First-principles data

adsorbed WOCl3 on tetragonal WSi2(112) (Si termination, 12.1 O/nm² preadsorbed), 1.24 nm² cell
functional: rev-vdW-DF2
remark: the surface itself rearranges; the layer rearranges into a higher form than its reference, and a lower one may exist; an adsorbed state may be short-lived; may include a further rebuilding of the surface
W-O bond length within the adsorbate: 2.04 Å